First-principles data

EuCuOSe in P4/nmm; r2SCAN; interband ε2 (0.5 eV) 24; interband ε2 (0.75 eV) 5.0; interband ε2 (1 eV) 2.6; interband ε2 (1.25 eV) 1.1; interband ε2 (1.5 eV) 1.0; interband ε2 (2 eV) 1.6
monoclinic La2Pd6Cu in C2/m; r2SCAN; interband ε2 (3 eV) 14; interband ε2 (5 eV) 9.4
TiTeSe in P2/m; r2SCAN+rVV10; interband ε2 (3 eV) 10; interband ε2 (5 eV) 6.5
Y2ScAu3 in P4/mmm; r2SCAN; interband ε2 (0.5 eV) 68; interband ε2 (0.75 eV) 47; interband ε2 (1 eV) 22; interband ε2 (1.25 eV) 9.7; interband ε2 (1.5 eV) 7.0; interband ε2 (2 eV) 5.5
rhombohedral Ca4Ga2Al in R-3m; r2SCAN; interband ε2 (0.5 eV) 45; interband ε2 (0.75 eV) 35; interband ε2 (1 eV) 23; interband ε2 (1.25 eV) 30; interband ε2 (1.5 eV) 25; interband ε2 (2 eV) 18
tetragonal SrAgSb2 in P4/nmm; r2SCAN+rVV10; interband ε2 (3 eV) 6.2; interband ε2 (5 eV) 6.8
CaMoRuP2 in I-4m2; r2SCAN; interband ε2 (3 eV) 12; interband ε2 (5 eV) 8.5
monoclinic Mo3Ga8 in C2/m; r2SCAN; interband ε2 (3 eV) 22; interband ε2 (5 eV) 21